First-principles data

orthorhombic Li₂ThO₃ in Immm | r²SCAN | ρ_calc: 6.40 g/cc | energy of cohesion: 5.81 eV per atom
rhombohedral KPt₂S₃ in R3̄m | PBE | ρ_calc: 6.04 g/cc | E_hull (compound itself excluded from the hull): -60 meV per atom | energy of cohesion: 4.22 eV per atom [experiment: KPt2S3 (phase not stated): density = 6.44 g/cm³ (288 K)]